First-principles data

CsVCl₆ [F4̄3m, cubic] | MS2 | calculated E_gap: 1.3 eV
Rb₂CuAgZn₂Se₄ [C2/m, monoclinic] | DFT (PBEsol) | softest optical mode frequency at q = 0 (negative if unstable): 11.35 cm-1 | orientationally averaged electronic relative permittivity ε_r,∞: 5.825 | mean long-wavelength refractive index: 2.414
VFe₄AlSi₂ [R3̄m, rhombohedral] | PET-OMat-S (machine-learned potential) | formation energy per atom: -0.5 eV per atom
CdZn₅STe₃Se₂ [Cm, monoclinic] | DFT (PBEsol) (remark: doubtful) | orientationally averaged electronic relative permittivity ε_r,∞: 8.114 | mean long-wavelength refractive index: 2.849
Cs₃NaMoWO₈ [P3m1, trigonal] | hybrid DFT (HSE06) | calculated E_gap: 6.4 eV
Sr₂ThS₄ [Cmmm, orthorhombic] | SevenNet-l3i5 (machine-learned potential) | K_0: 35 GPa
La₄Rh₄AgAu [C2/m, monoclinic] | HISS | density of states N(E) averaged over approximately E_F ± 0.4 eV: 0.428 states/eV per atom | enthalpy of mixing ΔH_mix from the Cmmm end members La₂Rh₂Au and La₂Rh₂Ag: 1.485 meV per atom
RuAuZnSn [F4̄3m, cubic] | DFT (PBEsol) | formation energy per atom: 0.1 eV per atom
Re5Ga [Cmmm] | DFT (r2SCAN) | atomic volume: 15 Å³ per atom
Sr2Au3Ga [Pmm2] | DFT (r2SCAN) (remark: without LO-TO splitting) | highest optical phonon frequency at Γ: 190 cm-1
Ti₂Ag [I4/mmm, tetragonal], +1% uniaxial strain along [100] | DFT (r2SCAN) | unit-cell edge length c: 11.73 Å | theoretical density: 6.575 g cm⁻³ | nearest-neighbor distance averaged over all atoms: 2.829 Å | minimum first-shell distance around Ti: 2.793 Å | longest Ti–neighbour distance in the first coordination sphere: 2.971 Å | avg. transverse strain ε_T: -0.326 % [experimental value: unstrained Ti2Ag (MoSi2 type (C11b), I4/mmm): c = 11.82 Å]
CaMn₃O₆ [R3, rhombohedral] | DFT (PBEsol) | softest optical mode frequency at q = 0 (negative if unstable): 177.8 cm-1